{"formula": "θ-Al2O3", "sg": "C2/m", "case": "interstitial H", "xc": "HSE06", "total magnetization for charge state q = +1 [μ_B]": 0, "total magnetization for charge state q = -1 [μ_B]": 0}
{"formula": "polar orthorhombic hafnium dioxide", "sg": "Pca21, no. 29", "case": "hafnium–oxygen divacancy (V_Hf–V_O)", "xc": "HSE06", "remark": "v_Hf–v_O(-4) may not be converged", "total magnetization for charge state q = -4 [μ_B]": 0}
{"formula": "hafnium zirconate", "sg": "Pc, no. 7", "case": "fluorine–tantalum defect pair (F_O–Ta_Hf), ordered alloy structure", "xc": "HSE06", "remark": "F_O–Ta_Hf(-6) may not be converged; some electrons of F_O–Ta_Hf(-6) may be the host's own", "total magnetization for charge state q = -6 [μ_B]": 0}
{"formula": "diamond cubic elemental silicon", "case": "carbon–copper defect pair (C_Si–Cu_i)", "xc": "HSE06", "remark": "the host may rearrange around C_Si–Cu_i(-1)", "total magnetization for charge state q = -1 [μ_B]": 0}
{"formula": "4H-SiC", "sg": "P63mc", "case": "Ga on Si's site", "xc": "HSE06", "total magnetization for charge state q = 0 [μ_B]": 1, "total magnetization for charge state q = -1 [μ_B]": 0}
{"formula": "α-quartz SiO2", "sg": "P3221", "case": "F on O's site next to a vacancy of Si", "xc": "HSE06", "total magnetization for charge state q = +1 [μ_B]": 0, "total magnetization for charge state q = 0 [μ_B]": 1, "total magnetization for charge state q = -1 [μ_B]": 0, "total magnetization for charge state q = -2 [μ_B]": 1}
{"formula": "wurtzite GaN", "sg": "P63mc", "case": "As on N's site next to Mn on Ga's site", "xc": "HSE06", "total magnetization for charge state q = +2 [μ_B]": 2, "total magnetization for charge state q = +1 [μ_B]": 3, "total magnetization for charge state q = 0 [μ_B]": 4, "total magnetization for charge state q = -1 [μ_B]": 5}
{"formula": "beta-Ga2O3", "sg": "C2/m", "case": "Li on Ga's site next to Si on Ga's site", "xc": "HSE06", "total magnetization for charge state q = +1 [μ_B]": 2, "total magnetization for charge state q = 0 [μ_B]": 1, "total magnetization for charge state q = -1 [μ_B]": 0}
{"formula": "monoclinic zirconium oxide", "sg": "P21/c, no. 14", "case": "magnesium–yttrium defect pair (Mg_Zr–Y_Zr)", "xc": "HSE06", "total magnetization for charge state q = 0 [μ_B]": 1, "total magnetization for charge state q = -1 [μ_B]": 0, "total magnetization for charge state q = -3 [μ_B]": 0}